Formula  Symmetry  Theory  Result
hexagonal Ba3HfIr2O9  P6_3/mmc  r²SCAN  mean Bader basin volume (Ba) 21.6 Å³; mean Bader basin volume (Hf) 9.7 Å³; mean Bader basin volume (Ir) 11.6 Å³; mean Bader basin volume (O) 12.2 Å³
hexagonal HfNiPdAl  P6_3mc  r²SCAN  mean Bader basin volume (Hf) 13.7 Å³; mean Bader basin volume (Ni) 17.9 Å³; mean Bader basin volume (Pd) 22.5 Å³; mean Bader basin volume (Al) 8.1 Å³
Mg3Rh2Cu  Cmmm  r²SCAN  mean Bader basin volume (Mg) 5.3 Å³; mean Bader basin volume (Rh) 26.3 Å³; mean Bader basin volume (Cu) 20.2 Å³
orthorhombic CoFeF5  Immm  r²SCAN+U  mean Bader basin volume (Co) 10.5 Å³; mean Bader basin volume (Fe) 7.0 Å³; mean Bader basin volume (F) 14.7 Å³
triclinic Pb2V2O5(SeO3)2  P-1  r²SCAN  mean Bader basin volume (Pb) 21.7 Å³; mean Bader basin volume (V) 6.7 Å³; mean Bader basin volume (Se) 13.9 Å³; mean Bader basin volume (O) 14.0 Å³
triclinic C13H11ClO4  P-1  r²SCAN+rVV10  mean Bader basin volume (C) 9.0 Å³; mean Bader basin volume (H) 6.0 Å³; mean Bader basin volume (O) 16.7 Å³; mean Bader basin volume (Cl) 27.7 Å³
tetragonal EuGaAl3  I4mm  r²SCAN  mean Bader basin volume (Eu) 20.7 Å³; mean Bader basin volume (Ga) 29.6 Å³; mean Bader basin volume (Al) 17.2 Å³
tetragonal Pd9In2Sn  P4/mmm  r²SCAN  mean Bader basin volume (Pd) 16.4 Å³; mean Bader basin volume (In) 14.7 Å³; mean Bader basin volume (Sn) 15.3 Å³
tetragonal YPd9Zn2  P4/mmm  r²SCAN  mean Bader basin volume (Y) 13.0 Å³; mean Bader basin volume (Pd) 16.6 Å³; mean Bader basin volume (Zn) 11.3 Å³
rhombohedral CsLaPo2  R-3m  r²SCAN+rVV10  mean Bader basin volume (Cs) 42.0 Å³; mean Bader basin volume (La) 25.1 Å³; mean Bader basin volume (Po) 56.9 Å³
rhombohedral Ag6Zn  R-3m  r²SCAN  mean Bader basin volume (Ag) 17.4 Å³; mean Bader basin volume (Zn) 14.0 Å³
monoclinic KCeP2S6  P2_1/c  r²SCAN  mean Bader basin volume (K) 21.6 Å³; mean Bader basin volume (Ce) 20.3 Å³; mean Bader basin volume (P) 10.7 Å³; mean Bader basin volume (S) 30.3 Å³
GdSbBr6  C2  r²SCAN+rVV10  mean Bader basin volume (Gd) 17.0 Å³; mean Bader basin volume (Sb) 20.2 Å³; mean Bader basin volume (Br) 39.2 Å³
monoclinic Sc2RuSi2  C2/m  r²SCAN  mean Bader basin volume (Sc) 11.5 Å³; mean Bader basin volume (Ru) 21.9 Å³; mean Bader basin volume (Si) 20.4 Å³
UScPt6  P4/mmm  r²SCAN  mean Bader basin volume (U) 16.1 Å³; mean Bader basin volume (Sc) 9.5 Å³; mean Bader basin volume (Pt) 18.1 Å³
Na3Sr2YbBi3  Amm2  r²SCAN+rVV10  mean Bader basin volume (Na) 10.4 Å³; mean Bader basin volume (Sr) 23.3 Å³; mean Bader basin volume (Yb) 22.9 Å³; mean Bader basin volume (Bi) 61.5 Å³